Calculations on the (2 0 -1) surface plane of La4Y2O9 (No. 12) with DFT (r2SCAN) (remark: about 0.5 eV less on a face of like energy) yield a depth of the conduction band minimum below the vacuum level in semilocal DFT of 1.52 eV and a semilocal ionisation potential IP = E_vac − EV of 5.88 eV.
Calculations on the (0001) surface plane of Ba4Nb2O9 (No. 176) with DFT (r2SCAN) yield a depth of the conduction band minimum below the vacuum level in semilocal DFT of -0.65 eV and a semilocal ionisation potential IP = E_vac − EV of 3.47 eV.
Calculations on the (0 1 0) surface plane of BaSr5V2O8(AsO4)2 (No. 2) with DFT (r2SCAN) (remark: about 2.4 eV more on a face of like energy) yield a depth of the conduction band minimum below the vacuum level in semilocal DFT of 0.69 eV and a semilocal ionisation potential IP = E_vac − EV of 4.96 eV.
Calculations on the (10-10) surface of Zn(OH)Cl (P63mc) with r2SCAN+rVV10 yield a depth of the conduction band minimum below the vacuum level in semilocal DFT of 4.23 eV and a semilocal ionisation potential IP = E_vac − EV of 7.68 eV.
Calculations on the (0 0 1) surface plane of CsSi3BP4 (No. 12) with r2SCAN+rVV10 yield a depth of the conduction band minimum below the vacuum level in semilocal DFT of -0.01 eV and a semilocal ionisation potential IP = E_vac − EV of 1.56 eV.
With DFT (r2SCAN), we obtain for the (010) surface of Ga2AlN3 (Imm2) a depth of the conduction band minimum below the vacuum level in semilocal DFT of 3.27 eV and a semilocal ionisation potential IP = E_vac − EV of 6.23 eV.
Calculations on the (100) surface of Nb3O7F (Cmmm) with r2SCAN+rVV10 yield a depth of the conduction band minimum below the vacuum level in semilocal DFT of 5.52 eV and a semilocal ionisation potential IP = E_vac − EV of 7.58 eV.
Calculations on the (0 1 1) surface plane of Zn3(BO3)2 (No. 58) with r2SCAN+rVV10 yield a depth of the conduction band minimum below the vacuum level in semilocal DFT of 2.86 eV and a semilocal ionisation potential IP = E_vac − EV of 6.26 eV.
With r2SCAN+rVV10, we obtain for the (0 1 0) surface plane of LaTa3W2MoS12 (No. 2) a depth of the conduction band minimum below the vacuum level in semilocal DFT of 2.11 eV and a semilocal ionisation potential IP = E_vac − EV of 2.95 eV.
Calculations on the (1 0 0) surface plane of Hg3(BF4)2F4 (No. 15) with r2SCAN+rVV10 (remark: a learned potential puts a cut that couldn't be used 0.07 J/m² lower) yield a depth of the conduction band minimum below the vacuum level in semilocal DFT of 6.28 eV and a semilocal ionisation potential IP = E_vac − EV of 8.62 eV.